Calculated properties

Crystal & Space group & Theory & Density of states within about 0.2 eV of the Fermi energy [states/eV per atom] \\
\hline
Cr$_3$N$_2$ & R-3m & LDA (VWN) & 0.763 \\